Relaxed structures from a DFT study of these cases:
- a 2-atom Zn cluster on monolayer 1T-SnS2
- a single Zn adatom on monolayer 1T-SnS2
- a 3-atom Zn cluster on monolayer 1T-SnS2
- a 4-atom Zn cluster on monolayer 1T-SnS2
- a 5-atom Zn cluster on monolayer 1T-SnS2
- a 6-atom Zn cluster on monolayer 1T-SnS2

They can include metastable forms and reference structures, such as a clean host or a free molecule. Learned potentials proposed many of the starting structures, and made any amorphous part.

A slab (S32Sn16Zn), relaxed in r2SCAN+rVV10:
49
Lattice="14.6212 0 0 7.3106 12.6623 0 0 0 21.4" pbc="T T F"
S 10.966 2.115 1.991
S 7.307 2.159 1.982
S 14.624 2.158 1.983
S 5.523 5.249 1.982
S 16.409 5.249 1.983
S 9.14 5.277 2.019
S 12.792 5.278 2.019
S 7.314 8.439 1.991
S 10.967 8.439 2.019
S 14.617 8.439 1.991
S 18.277 8.466 1.966
S 9.181 11.586 1.983
S 12.75 11.586 1.983
S 16.47 11.595 1.966
S 20.083 11.595 1.967
S 3.655 2.11 2.075
Sn 5.531 3.193 3.447
Sn 16.401 3.194 3.448
Sn 18.277 6.381 3.408
Sn 10.966 12.606 3.448
Sn 14.665 12.638 3.407
Sn 21.888 12.637 3.408
Sn 10.966 0.008 3.46
Sn 9.149 3.165 3.474
Sn 12.783 3.166 3.474
Sn 7.316 6.34 3.474
Sn 10.966 6.331 3.489
Sn 14.616 6.341 3.475
Sn 5.489 9.493 3.46
Sn 9.133 9.487 3.474
Sn 12.799 9.488 3.475
Sn 16.442 9.493 3.46
S 9.158 1.058 4.928
S 12.774 1.058 4.928
S 7.314 4.223 4.95
S 5.495 7.402 4.928
S 16.438 7.402 4.928
S 7.303 10.534 4.928
S 14.629 10.535 4.928
S 18.276 10.552 4.914
S 1.82 1.051 5.001
S 5.491 1.051 5.001
S 3.656 4.229 5.001
S 10.966 4.21 4.952
S 14.617 4.223 4.95
S 9.129 7.392 4.952
S 12.803 7.392 4.952
S 10.965 10.547 4.95
Zn 3.655 2.11 6.05

A slab (S32Sn16Zn), relaxed in r2SCAN+rVV10:
49
Lattice="14.6212 0 0 7.3106 12.6623 0 0 0 21.4" pbc="T T F"
S 7.572 8.289 1.772
S 18.016 8.291 1.773
S 20.103 11.91 1.772
S 3.667 2.104 2.034
S 7.299 2.103 2.035
S 10.955 2.122 2.034
S 14.632 2.122 2.033
S 5.482 5.28 2.037
S 9.142 5.261 2.034
S 12.794 5.276 2.014
S 16.445 5.261 2.034
S 10.981 8.445 2.033
S 14.607 8.445 2.034
S 9.134 11.605 2.036
S 12.793 11.62 2.034
S 16.452 11.605 2.037
Sn 5.484 9.497 2.473
Sn 0.003 0.006 3.488
Sn 3.663 0.004 3.509
Sn 7.303 0.004 3.51
Sn 10.963 0.006 3.489
Sn 1.83 3.165 3.504
Sn 5.483 3.157 3.51
Sn 9.136 3.164 3.505
Sn 12.794 3.175 3.487
Sn 3.652 6.326 3.49
Sn 7.314 6.326 3.489
Sn 10.974 6.327 3.487
Sn 14.613 6.327 3.487
Sn 9.145 9.496 3.488
Sn 12.794 9.499 3.504
Sn 16.442 9.497 3.49
S 12.794 1.04 4.94
S 9.125 7.395 4.94
S 16.462 7.394 4.941
S 1.827 1.061 4.961
S 5.483 1.055 4.984
S 9.139 1.061 4.962
S 3.65 4.218 4.962
S 7.316 4.218 4.962
S 10.979 4.228 4.965
S 14.609 4.228 4.966
S 12.794 7.372 4.966
Zn 5.483 9.497 5.006
S 10.971 10.549 4.961
S 14.616 10.549 4.962
S 5.484 7.196 5.081
S 7.475 10.647 5.078
S 18.112 10.648 5.081

A slab (S32Sn16Zn), relaxed in PBEsol:
49
Lattice="14.5828 0 0 7.2914 12.629 0 0 0 21.3437" pbc="T T F"
S 18.229 8.446 1.931
S 16.429 11.564 1.932
S 20.028 11.563 1.932
S 10.937 2.112 1.967
S 7.279 2.159 1.972
S 14.596 2.158 1.972
S 5.51 5.224 1.972
S 16.364 5.224 1.972
S 9.116 5.263 2.001
S 12.758 5.264 2.001
S 7.297 8.415 1.967
S 10.938 8.417 2.001
S 14.575 8.415 1.967
S 9.167 11.561 1.972
S 12.706 11.56 1.972
S 3.645 2.105 2.09
Sn 10.937 0.008 3.437
Sn 18.229 6.371 3.381
Sn 5.475 9.468 3.437
Sn 16.398 9.468 3.436
Sn 14.631 12.601 3.382
Sn 21.826 12.601 3.382
Sn 5.518 3.186 3.466
Sn 9.125 3.157 3.463
Sn 12.749 3.157 3.462
Sn 16.356 3.186 3.466
Sn 7.297 6.324 3.464
Sn 10.937 6.314 3.482
Sn 14.577 6.324 3.464
Sn 9.109 9.462 3.462
Sn 12.765 9.462 3.464
Sn 10.937 12.572 3.467
S 9.135 1.05 4.917
S 12.74 1.051 4.917
S 5.476 7.386 4.917
S 16.398 7.386 4.917
S 7.28 10.508 4.917
S 14.596 10.508 4.917
S 18.228 10.524 4.896
S 1.804 1.041 5.025
S 5.487 1.041 5.026
S 3.646 4.231 5.025
S 7.303 4.217 4.956
S 10.938 4.193 4.951
S 14.57 4.216 4.956
S 9.1 7.376 4.951
S 12.773 7.375 4.951
S 10.936 10.51 4.956
Zn 3.646 2.105 5.988

A slab (S32Sn16Zn), relaxed in rev-vdW-DF2:
49
Lattice="14.7316 0 0 7.3658 12.7579 0 0 0 21.5616" pbc="T T F"
S 11.049 2.132 1.997
S 7.36 2.178 1.99
S 14.737 2.178 1.99
S 5.567 5.285 1.99
S 9.209 5.317 2.029
S 12.888 5.317 2.029
S 16.531 5.285 1.99
S 7.37 8.502 1.997
S 11.049 8.503 2.029
S 14.726 8.502 1.997
S 18.415 8.531 1.969
S 9.255 11.674 1.99
S 12.842 11.673 1.99
S 16.596 11.682 1.969
S 20.234 11.682 1.969
S 3.683 2.126 2.086
Sn 18.414 6.431 3.426
Sn 14.777 12.732 3.426
Sn 22.052 12.732 3.427
Sn 11.049 0.009 3.484
Sn 5.571 3.216 3.479
Sn 9.218 3.189 3.502
Sn 12.879 3.189 3.501
Sn 16.526 3.216 3.479
Sn 7.371 6.388 3.502
Sn 11.049 6.379 3.519
Sn 14.726 6.388 3.502
Sn 5.532 9.564 3.484
Sn 9.202 9.559 3.501
Sn 12.896 9.559 3.502
Sn 16.566 9.564 3.484
Sn 11.049 12.704 3.479
S 1.832 1.058 5.047
S 5.534 1.058 5.047
S 9.228 1.064 4.971
S 12.87 1.065 4.971
S 11.049 4.239 5
S 3.683 4.264 5.047
S 7.369 4.255 4.997
S 14.728 4.255 4.997
S 9.196 7.449 5
S 12.902 7.449 5
S 5.535 7.459 4.971
S 16.562 7.459 4.971
S 7.357 10.613 4.971
S 11.049 10.627 4.997
S 14.741 10.614 4.971
S 18.414 10.632 4.954
Zn 3.683 2.126 6.123

A slab (S32Sn16Zn2), relaxed in r2SCAN+rVV10:
50
Lattice="14.6212 0 0 7.3106 12.6623 0 0 0 21.4" pbc="T T F"
S 3.666 2.103 2.016
S 7.271 2.085 1.98
S 11.002 2.087 1.997
S 14.61 2.104 2.028
S 5.484 5.278 1.988
S 9.142 5.307 1.961
S 12.801 5.274 1.997
S 16.449 5.289 2.017
S 7.338 8.43 1.964
S 10.935 8.424 1.961
S 14.656 8.418 1.987
S 18.234 8.42 1.985
S 9.14 11.614 1.998
S 12.79 11.648 1.985
S 20.101 11.649 2
S 16.457 11.61 2.053
Sn 7.269 0.025 3.431
Sn 11.006 0.024 3.445
Sn 9.132 3.228 3.414
Sn 7.307 6.329 3.448
Sn 16.449 9.447 3.436
Sn 5.534 9.461 3.42
Sn 12.74 9.466 3.398
Sn 0.01 -0.001 3.486
Sn 3.644 0.003 3.475
Sn 1.83 3.167 3.489
Sn 5.478 3.177 3.469
Sn 12.798 3.175 3.485
Sn 3.663 6.321 3.472
Sn 10.972 6.327 3.458
Sn 14.618 6.319 3.476
Sn 9.137 9.504 3.459
S 5.483 1.054 4.943
S 10.986 4.248 4.937
S 7.288 4.255 4.928
S 5.502 7.347 4.931
S 9.135 7.384 4.911
S 12.786 7.365 4.925
S 16.447 7.385 4.945
S 7.347 10.558 4.94
S 10.943 10.557 4.925
S 1.831 1.037 4.958
S 9.139 1.023 4.996
S 12.784 1.05 4.955
S 3.677 4.232 4.952
S 14.607 4.232 4.958
S 14.636 10.561 4.98
S 18.245 10.572 5.005
Zn 16.435 11.603 6.11
Zn 16.266 11.623 8.552

A slab (S32Sn16Zn2), relaxed in r2SCAN+rVV10:
50
Lattice="14.6212 0 0 7.3106 12.6623 0 0 0 21.4" pbc="T T F"
S 5.455 5.232 1.946
S 7.332 8.492 1.949
S 16.396 11.605 1.946
S 20.159 11.601 1.949
S 3.633 2.092 2.035
S 7.303 2.106 1.98
S 14.625 2.119 2.023
S 10.981 2.164 1.96
S 16.48 5.245 2.01
S 9.192 5.263 1.96
S 12.808 5.284 2.031
S 10.975 8.441 2.023
S 18.261 8.433 1.987
S 14.61 8.484 2.01
S 12.767 11.597 2.035
S 9.115 11.594 2.062
Sn 5.498 9.506 3.34
Sn 10.956 0.055 3.36
Sn 9.133 3.162 3.449
Sn 3.664 6.28 3.41
Sn 7.353 6.295 3.361
Sn 16.409 9.53 3.41
Sn 7.299 0.009 3.46
Sn 14.61 0.028 3.496
Sn 1.826 3.161 3.51
Sn 5.485 3.151 3.46
Sn 12.803 3.176 3.494
Sn 10.979 6.334 3.494
Sn 14.609 6.324 3.516
Sn 9.157 9.473 3.496
Sn 12.789 9.498 3.51
Sn 10.957 12.657 3.519
S 9.134 1.067 4.904
S 12.774 1.058 4.933
S 3.675 4.22 4.945
S 7.319 4.211 4.904
S 10.955 4.215 4.936
S 5.492 7.373 4.884
S 9.132 7.368 4.933
S 14.63 10.57 4.945
S 18.269 10.566 4.884
S 1.806 1.052 4.984
S 5.499 1.064 4.954
S 14.619 4.175 4.989
S 12.753 7.407 4.989
S 16.559 7.45 5.039
S 7.239 10.511 4.978
S 10.952 10.535 4.984
Zn 18.391 8.507 6.203
Zn 5.735 9.644 7.179

A slab (S32Sn16Zn2), relaxed in r2SCAN+rVV10:
50
Lattice="14.6212 0 0 7.3106 12.6623 0 0 0 21.4" pbc="T T F"
S 7.551 8.303 1.808
S 18.037 8.303 1.806
S 20.105 11.884 1.808
S 3.666 2.105 2.023
S 7.3 2.104 2.022
S 10.959 2.125 2.027
S 14.628 2.124 2.028
S 5.483 5.28 2.028
S 9.147 5.263 2.027
S 12.794 5.277 2.014
S 16.441 5.263 2.027
S 10.981 8.44 2.028
S 14.606 8.441 2.027
S 9.135 11.606 2.03
S 12.794 11.619 2.023
S 16.452 11.606 2.028
Sn 5.481 9.496 2.634
Sn 3.662 0.004 3.497
Sn 7.303 0.005 3.496
Sn 10.962 0.013 3.482
Sn 14.624 0.013 3.484
Sn 1.829 3.164 3.495
Sn 5.483 3.157 3.496
Sn 9.136 3.165 3.494
Sn 12.793 3.176 3.489
Sn 7.32 6.322 3.482
Sn 10.975 6.325 3.489
Sn 14.613 6.326 3.488
Sn 18.267 6.321 3.482
Sn 9.151 9.493 3.484
Sn 12.793 9.499 3.495
Sn 16.436 9.494 3.482
S 12.793 1.042 4.945
S 9.126 7.393 4.945
S 16.46 7.393 4.943
S 1.829 1.063 4.955
S 5.482 1.055 4.972
S 9.136 1.065 4.954
S 3.649 4.214 4.954
S 7.317 4.214 4.954
S 10.976 4.226 4.964
S 14.611 4.227 4.964
S 12.793 7.375 4.964
S 10.974 10.549 4.955
S 14.613 10.55 4.954
S 5.482 7.171 5.074
S 7.497 10.66 5.077
S 18.09 10.659 5.074
Zn 5.485 9.498 5.246
Zn 20.087 9.488 7.879

A slab (S32Sn16Zn2), relaxed in r2SCAN+rVV10:
50
Lattice="14.6212 0 0 7.3106 12.6623 0 0 0 21.4" pbc="T T F"
S 5.229 5.143 1.774
S 9.39 5.127 1.819
S 7.294 8.728 1.764
S 3.654 2.096 2.022
S 7.328 2.108 2.03
S 10.946 2.09 2.032
S 14.627 2.107 1.996
S 12.802 5.301 2.03
S 16.435 5.283 2.029
S 10.979 8.425 2.023
S 18.28 8.437 2.047
S 14.626 8.455 2.038
S 9.15 11.62 2.017
S 12.808 11.6 2.021
S 16.439 11.597 2.04
S 20.09 11.617 2.027
Sn 7.298 6.34 2.521
Sn 14.62 0.005 3.48
Sn 9.135 3.147 3.501
Sn 5.475 3.152 3.478
Sn 12.815 3.153 3.454
Sn 16.444 3.164 3.48
Sn 10.981 6.342 3.496
Sn 14.623 6.334 3.503
Sn 18.269 6.328 3.497
Sn 9.145 9.511 3.465
Sn 12.802 9.505 3.502
Sn 16.443 9.5 3.518
Sn 20.103 9.505 3.493
Sn 10.972 12.659 3.492
Sn 14.619 12.651 3.506
Sn 18.275 12.659 3.506
S 3.66 4.224 4.941
S 7.312 10.545 4.935
S 10.972 10.566 4.949
S 5.473 1.04 4.955
S 9.141 1.05 4.972
S 1.817 1.061 4.95
S 12.81 1.06 4.955
S 10.982 4.214 4.958
S 14.625 4.205 4.954
S 12.799 7.386 4.968
S 16.439 7.38 4.968
S 14.617 10.553 4.983
S 18.279 10.562 4.967
S 7.289 4.024 5.111
Zn 7.293 6.341 5.064
S 5.305 7.492 5.102
S 9.296 7.507 5.101
Zn 9.296 5.215 6.953

A slab (S32Sn16Zn2), relaxed in PBEsol:
50
Lattice="14.5828 0 0 7.2914 12.629 0 0 0 21.3437" pbc="T T F"
S 10.956 2.162 1.925
S 5.435 5.218 1.925
S 9.173 5.25 1.925
S 7.307 8.48 1.943
S 16.351 11.57 1.925
S 20.111 11.56 1.943
S 3.619 2.086 2.017
S 7.281 2.099 1.951
S 14.589 2.111 2.004
S 16.44 5.236 2.001
S 12.781 5.274 2.006
S 10.946 8.421 2.004
S 18.215 8.412 1.986
S 14.577 8.463 2.001
S 12.73 11.563 2.017
S 9.085 11.559 2.054
Sn 10.925 0.059 3.334
Sn 7.336 6.275 3.334
Sn 7.279 0.009 3.444
Sn 5.47 3.142 3.444
Sn 9.108 3.154 3.421
Sn 3.659 6.265 3.416
Sn 5.478 9.477 3.357
Sn 16.369 9.508 3.416
Sn 14.569 0.034 3.494
Sn 1.822 3.154 3.504
Sn 12.769 3.169 3.474
Sn 10.952 6.316 3.474
Sn 14.571 6.308 3.509
Sn 9.137 9.442 3.494
Sn 12.756 9.473 3.504
Sn 10.926 12.623 3.513
S 5.488 1.064 4.95
S 9.114 1.067 4.889
S 12.729 1.061 4.925
S 3.67 4.203 4.946
S 7.304 4.202 4.889
S 10.923 4.202 4.92
S 5.489 7.341 4.891
S 9.106 7.336 4.925
S 14.589 10.548 4.946
S 18.216 10.555 4.891
S 1.799 1.052 4.988
S 14.576 4.163 4.985
S 12.716 7.384 4.985
S 7.218 10.482 5
S 10.925 10.504 4.988
S 16.519 7.432 5.051
Zn 18.34 8.484 6.184
Zn 5.742 9.631 7.039

A slab (S32Sn16Zn2), relaxed in rev-vdW-DF2:
50
Lattice="14.7316 0 0 7.3658 12.7579 0 0 0 21.5616" pbc="T T F"
S 3.683 2.126 2.04
S 7.36 2.123 2.015
S 14.738 2.127 1.999
S 11.047 2.158 1.972
S 5.486 5.29 1.998
S 9.234 5.299 1.973
S 12.869 5.304 1.974
S 16.629 5.285 1.993
S 7.365 8.543 1.976
S 11.052 8.511 2
S 14.732 8.569 1.993
S 9.208 11.695 2.02
S 12.89 11.695 2.04
S 16.531 11.675 1.998
S 20.288 11.675 1.976
S 18.405 8.5 2.053
Sn 11.047 0.056 3.429
Sn 7.413 6.35 3.428
Sn 14.693 6.357 3.436
Sn 5.561 9.589 3.439
Sn 0.003 0.007 3.492
Sn 7.36 0.008 3.518
Sn 5.528 3.18 3.518
Sn 9.203 3.187 3.491
Sn 12.899 3.189 3.482
Sn 16.568 3.183 3.512
Sn 3.684 6.331 3.472
Sn 11.053 6.387 3.483
Sn 9.215 9.568 3.492
Sn 12.882 9.567 3.513
Sn 16.532 9.593 3.471
Sn 11.046 12.757 3.522
S 1.824 1.064 5
S 5.535 1.069 5.013
S 9.202 1.08 4.982
S 12.9 1.078 4.966
S 7.378 4.24 4.982
S 14.719 4.224 4.981
S 3.685 4.255 5.007
S 11.05 4.254 4.959
S 9.225 7.443 4.966
S 12.86 7.446 4.981
S 5.512 7.455 5.022
S 16.595 7.455 5.048
S 7.355 10.626 4.977
S 11.041 10.617 5.001
S 14.735 10.632 5.007
S 18.419 10.614 5.022
Zn 18.42 8.508 6.177
Zn 18.686 8.65 8.667

A slab (S32Sn16Zn2), relaxed in PBEsol:
50
Lattice="14.5828 0 0 7.2914 12.629 0 0 0 21.3437" pbc="T T F"
S 7.543 8.274 1.799
S 17.977 8.274 1.798
S 20.051 11.868 1.799
S 3.659 2.097 2.013
S 7.278 2.097 2.013
S 10.93 2.115 2.005
S 14.59 2.115 2.005
S 5.468 5.265 2.017
S 9.12 5.25 2.005
S 12.76 5.262 1.987
S 16.4 5.25 2.005
S 10.95 8.421 2.006
S 14.57 8.42 2.005
S 9.111 11.575 2.017
S 12.76 11.592 2.013
S 16.408 11.575 2.017
Sn 5.469 9.472 2.642
Sn 3.652 0.004 3.494
Sn 7.285 0.004 3.494
Sn 10.935 0.017 3.471
Sn 14.585 0.017 3.471
Sn 5.468 3.15 3.494
Sn 1.824 3.157 3.486
Sn 9.113 3.157 3.486
Sn 12.76 3.168 3.471
Sn 7.305 6.304 3.471
Sn 10.946 6.309 3.471
Sn 14.574 6.309 3.471
Sn 18.215 6.304 3.471
Sn 9.13 9.465 3.471
Sn 12.76 9.473 3.486
Sn 16.39 9.465 3.471
S 12.76 1.045 4.941
S 9.108 7.371 4.941
S 16.412 7.371 4.941
S 1.82 1.057 4.957
S 5.469 1.053 4.978
S 9.117 1.056 4.956
S 3.641 4.21 4.956
S 7.296 4.21 4.956
S 10.952 4.218 4.956
S 14.568 4.218 4.956
S 12.76 7.35 4.956
S 10.939 10.52 4.957
S 14.581 10.52 4.956
S 5.469 7.161 5.065
S 7.47 10.627 5.065
S 18.05 10.627 5.065
Zn 5.469 9.472 5.264
Zn 20.044 9.468 7.856

A slab (S32Sn16Zn2), relaxed in rev-vdW-DF2:
50
Lattice="14.7316 0 0 7.3658 12.7579 0 0 0 21.5616" pbc="T T F"
S 7.617 8.361 1.814
S 18.164 8.361 1.812
S 20.256 11.985 1.814
S 3.696 2.118 2.035
S 7.352 2.119 2.035
S 11.042 2.14 2.033
S 14.739 2.139 2.033
S 5.525 5.315 2.041
S 9.216 5.303 2.033
S 12.89 5.316 2.017
S 16.565 5.303 2.032
S 11.064 8.506 2.033
S 14.717 8.505 2.032
S 9.208 11.695 2.042
S 12.889 11.71 2.035
S 16.573 11.695 2.041
Sn 5.523 9.568 2.652
Sn 3.691 0.005 3.53
Sn 7.357 0.004 3.528
Sn 11.046 0.015 3.505
Sn 14.735 0.015 3.506
Sn 1.843 3.188 3.524
Sn 5.524 3.179 3.529
Sn 9.206 3.188 3.524
Sn 12.891 3.201 3.511
Sn 7.377 6.369 3.505
Sn 11.059 6.374 3.511
Sn 14.722 6.373 3.51
Sn 18.403 6.368 3.505
Sn 9.222 9.564 3.507
Sn 12.89 9.57 3.524
Sn 16.558 9.564 3.505
S 1.839 1.068 5.003
S 5.525 1.063 5.024
S 9.208 1.067 5.002
S 12.89 1.051 4.986
S 3.678 4.253 5.003
S 7.37 4.252 5.002
S 11.064 4.262 5.008
S 14.717 4.262 5.009
S 9.197 7.447 4.987
S 12.891 7.425 5.009
S 16.584 7.448 4.986
S 11.052 10.627 5.003
S 14.729 10.628 5.003
S 5.524 7.228 5.115
S 7.552 10.739 5.117
S 18.228 10.739 5.115
Zn 5.526 9.57 5.3
Zn 20.242 9.561 7.964

A slab (S32Sn16Zn3), relaxed in r2SCAN+rVV10:
51
Lattice="14.6212 0 0 7.3106 12.6623 0 0 0 21.4" pbc="T T F"
S 3.615 2.08 1.98
S 7.367 2.086 2.006
S 10.949 2.101 2.034
S 14.645 2.104 2.01
S 5.456 5.316 1.96
S 9.128 5.286 2.006
S 12.815 5.289 1.993
S 16.462 5.274 1.983
S 7.282 8.392 1.989
S 10.983 8.405 1.97
S 14.582 8.407 1.999
S 18.312 8.419 1.997
S 9.129 11.64 1.959
S 12.794 11.619 1.996
S 20.105 11.609 2.013
S 16.463 11.651 2.002
Sn 3.63 0.032 3.399
Sn 7.35 0.018 3.429
Sn 7.25 6.291 3.427
Sn 10.979 6.294 3.411
Sn 14.66 6.303 3.441
Sn 9.096 9.502 3.374
Sn 12.793 9.486 3.399
Sn 10.974 0.003 3.498
Sn 14.614 0.007 3.469
Sn 1.831 3.168 3.482
Sn 5.482 3.225 3.46
Sn 9.141 3.163 3.51
Sn 12.8 3.152 3.489
Sn 18.26 6.334 3.475
Sn 16.493 9.485 3.463
Sn 20.096 9.506 3.49
S 1.843 1.032 4.934
S 14.634 4.246 4.946
S 16.437 7.344 4.946
S 5.49 7.372 4.932
S 12.759 7.383 4.945
S 7.314 10.557 4.925
S 10.948 10.568 4.895
S 5.489 0.944 5.007
S 9.128 1.043 4.966
S 12.802 1.027 4.962
S 3.601 4.278 4.961
S 7.375 4.3 4.974
S 10.958 4.262 4.951
S 9.18 7.38 4.963
S 14.547 10.605 4.971
S 18.322 10.583 4.975
Zn 12.865 11.736 6.437
Zn 10.801 8.176 6.515
Zn 11.849 9.989 7.661

A slab (S32Sn16Zn3), relaxed in r2SCAN+rVV10:
51
Lattice="14.6212 0 0 7.3106 12.6623 0 0 0 21.4" pbc="T T F"
S 7.318 2.113 1.996
S 10.947 2.13 2.013
S 14.629 2.107 2.002
S 3.658 2.152 1.986
S 5.469 5.24 1.951
S 9.192 5.238 1.986
S 12.764 5.249 1.955
S 16.508 5.281 1.98
S 10.979 8.43 1.995
S 18.272 8.433 2.015
S 7.282 8.513 1.995
S 14.632 8.479 1.974
S 9.102 11.606 1.994
S 12.819 11.596 2.01
S 16.412 11.616 2.004
S 20.116 11.591 2.031
Sn 3.636 0.055 3.443
Sn 3.727 6.301 3.423
Sn 7.27 6.308 3.445
Sn 10.954 6.286 3.411
Sn 14.634 6.288 3.366
Sn 9.099 9.52 3.425
Sn 12.801 9.501 3.398
Sn 16.464 9.528 3.433
Sn 7.314 0.037 3.47
Sn 10.969 0.011 3.496
Sn 14.61 0.007 3.492
Sn 1.827 3.161 3.469
Sn 5.499 3.157 3.477
Sn 9.14 3.159 3.492
Sn 12.793 3.151 3.469
Sn 20.099 9.507 3.508
S 5.496 1.062 4.946
S 3.654 4.233 4.927
S 10.975 4.236 4.941
S 14.638 4.218 4.917
S 12.79 7.367 4.892
S 1.802 1.084 4.954
S 9.11 1.063 4.965
S 12.826 1.074 4.967
S 7.315 4.148 4.966
S 5.394 7.414 4.965
S 9.246 7.438 5.016
S 16.431 7.403 4.969
S 10.97 10.483 4.959
S 14.601 10.516 4.952
S 18.256 10.524 4.964
S 7.305 10.559 4.964
Zn 10.851 8.482 6.39
Zn 14.986 8.338 6.588
Zn 12.85 8.486 7.631

A slab (S32Sn16Zn3), relaxed in r2SCAN+rVV10:
51
Lattice="14.6212 0 0 7.3106 12.6623 0 0 0 21.4" pbc="T T F"
S 14.637 8.438 1.938
S 12.843 11.57 1.85
S 16.469 11.599 1.945
S 14.598 2.128 2.037
S 3.657 2.211 1.978
S 7.334 2.174 1.992
S 16.474 5.247 2.01
S 5.48 5.278 2.007
S 9.144 5.267 2.045
S 7.306 8.44 1.999
S 10.934 8.392 1.986
S 18.321 8.421 1.966
S 9.059 11.557 1.966
S 20.135 11.599 2.009
S 10.939 2.154 2.089
S 12.729 5.264 2.08
Sn 7.305 0.003 3.28
Sn 12.792 9.495 3.278
Sn 3.623 0.021 3.36
Sn 16.496 9.466 3.385
Sn 14.623 0.01 3.491
Sn 5.475 3.203 3.468
Sn 9.128 3.202 3.53
Sn 16.44 3.162 3.497
Sn 3.662 6.327 3.48
Sn 7.296 6.34 3.498
Sn 10.932 6.317 3.526
Sn 14.669 6.31 3.477
Sn 5.492 9.492 3.472
Sn 9.106 9.485 3.452
Sn 18.314 12.629 3.48
Sn 12.795 3.165 3.554
S 14.605 10.551 4.814
S 1.801 1.076 4.947
S 5.554 1.071 4.921
S 16.506 7.44 4.939
S 7.312 10.541 4.947
S 10.998 10.482 4.907
S 18.262 10.492 4.93
S 9.073 1.035 4.99
S 12.812 1.045 4.988
S 3.657 4.222 4.957
S 7.29 4.203 4.977
S 10.942 4.228 5.022
S 14.64 4.197 4.992
S 5.465 7.403 4.953
S 9.145 7.418 4.97
S 12.782 7.46 4.985
Zn 7.325 0.441 6.57
Zn 12.389 9.241 6.582
Zn 13.679 11.078 7.379

A slab (S32Sn16Zn3), relaxed in r2SCAN+rVV10:
51
Lattice="14.6212 0 0 7.3106 12.6623 0 0 0 21.4" pbc="T T F"
S 14.648 8.389 1.923
S 12.755 11.63 1.856
S 16.508 11.611 1.923
S 3.66 2.126 2.013
S 7.335 2.19 1.958
S 16.46 5.249 2.014
S 5.488 5.288 1.998
S 9.13 5.281 2.019
S 7.303 8.43 1.998
S 10.909 8.38 1.958
S 18.311 8.421 1.966
S 9.127 11.595 2.013
S 20.134 11.611 2.014
S 10.954 2.124 2.091
S 14.609 2.117 2.068
S 12.775 5.28 2.091
Sn 7.308 0.017 3.233
Sn 12.777 9.49 3.232
Sn 3.644 0.006 3.437
Sn 16.484 9.476 3.37
Sn 0.012 0 3.523
Sn 1.833 3.155 3.523
Sn 5.484 3.202 3.462
Sn 9.124 3.217 3.511
Sn 3.662 6.327 3.478
Sn 7.293 6.341 3.486
Sn 10.915 6.319 3.512
Sn 14.672 6.305 3.469
Sn 5.489 9.492 3.477
Sn 9.106 9.477 3.462
Sn 18.326 12.631 3.468
Sn 12.795 3.165 3.574
S 14.594 10.568 4.789
S 5.54 1.055 4.915
S 16.449 7.424 4.925
S 10.994 10.502 4.915
S 18.245 10.533 4.925
S 1.859 1.037 4.984
S 9.087 1.036 4.971
S 12.787 1.031 5.004
S 3.669 4.228 4.966
S 7.289 4.235 4.97
S 10.941 4.235 5.02
S 14.639 4.239 5.004
S 5.473 7.392 4.954
S 9.114 7.398 4.97
S 12.784 7.442 4.972
S 7.31 10.535 4.966
Zn 7.44 0.324 6.538
Zn 12.579 9.228 6.537
Zn 13.752 11.057 7.46

A slab (S32Sn16Zn3), relaxed in r2SCAN+rVV10:
51
Lattice="14.6212 0 0 7.3106 12.6623 0 0 0 21.4" pbc="T T F"
S 3.658 2.129 1.995
S 7.31 2.123 2.005
S 10.957 2.111 2.016
S 14.625 2.111 2.008
S 5.484 5.25 1.964
S 9.121 5.284 1.997
S 12.789 5.259 1.96
S 16.464 5.282 1.989
S 7.304 8.433 1.997
S 10.956 8.44 1.971
S 14.635 8.444 1.973
S 18.282 8.441 1.998
S 9.131 11.626 1.99
S 12.797 11.615 2.008
S 16.451 11.629 2
S 20.104 11.602 2.016
Sn 3.644 0.046 3.447
Sn 3.711 6.306 3.438
Sn 7.254 6.305 3.44
Sn 10.954 6.3 3.397
Sn 14.632 6.299 3.388
Sn 9.112 9.52 3.411
Sn 12.795 9.497 3.391
Sn 16.475 9.523 3.42
Sn 7.321 0.038 3.467
Sn 10.975 0.003 3.491
Sn 14.612 0.004 3.484
Sn 5.483 3.156 3.49
Sn 9.141 3.161 3.496
Sn 12.793 3.156 3.474
Sn 16.444 3.163 3.486
Sn 20.104 9.503 3.492
S 3.657 4.224 4.949
S 10.971 4.244 4.94
S 14.617 4.244 4.933
S 12.795 7.355 4.901
S 5.48 1.047 4.953
S 1.827 1.052 4.954
S 9.138 1.052 4.965
S 12.795 1.062 4.963
S 7.306 4.228 4.954
S 5.487 7.368 4.953
S 9.191 7.42 4.99
S 16.401 7.416 4.99
S 7.323 10.543 4.952
S 10.961 10.507 4.956
S 14.622 10.507 4.96
S 18.268 10.541 4.957
Zn 10.75 8.477 6.449
Zn 14.856 8.426 6.481
Zn 12.793 8.455 7.652

A slab (S32Sn16Zn3), relaxed in r2SCAN+rVV10:
51
Lattice="14.6212 0 0 7.3106 12.6623 0 0 0 21.4" pbc="T T F"
S 3.671 2.122 1.995
S 7.309 2.118 1.996
S 10.965 2.112 2.017
S 14.625 2.115 2.015
S 5.46 5.289 1.966
S 9.131 5.273 1.997
S 12.809 5.262 1.995
S 16.464 5.27 2.001
S 7.309 8.425 1.995
S 10.959 8.432 1.972
S 14.627 8.439 2.007
S 18.289 8.431 2
S 9.122 11.616 1.961
S 12.798 11.618 1.97
S 16.469 11.6 1.993
S 20.103 11.602 2.013
Sn 3.633 0.027 3.393
Sn 7.344 0.012 3.412
Sn 5.49 3.225 3.443
Sn 7.259 6.294 3.44
Sn 10.972 6.295 3.413
Sn 9.104 9.503 3.395
Sn 12.794 9.498 3.389
Sn 10.973 0.005 3.488
Sn 14.614 0.004 3.477
Sn 9.143 3.162 3.49
Sn 12.793 3.156 3.489
Sn 16.446 3.165 3.493
Sn 14.654 6.301 3.455
Sn 18.269 6.337 3.492
Sn 16.49 9.486 3.453
Sn 20.103 9.501 3.49
S 1.846 1.04 4.939
S 7.332 10.543 4.938
S 10.94 10.568 4.899
S 5.488 0.994 4.989
S 9.124 1.049 4.952
S 12.8 1.052 4.965
S 3.66 4.222 4.954
S 7.297 4.226 4.953
S 10.962 4.236 4.953
S 14.619 4.224 4.961
S 5.485 7.383 4.952
S 9.192 7.413 4.99
S 12.752 7.407 4.955
S 16.44 7.394 4.953
S 14.583 10.578 4.954
S 18.271 10.551 4.959
Zn 10.868 8.235 6.461
Zn 12.92 11.796 6.466
Zn 11.892 10.014 7.646
